First-principles data

DFT-r2SCAN run on Ti at the Σ5 (310)[001] symmetric tilt grain boundary in bcc Mo, sitting substitutionally on Mo positions, solute excess counted as 3.19 solute atoms per nm² (remark: the solute's site lies off the boundary plane) finished: minimum Ti-Mo internuclear distance = 2.64 angstrom, Bader-analysis charge state of the titanium solute (negative = electrons gained) = 1.18 e, Δδn (normal expansion, relative to clean GB) = -0.01 angstrom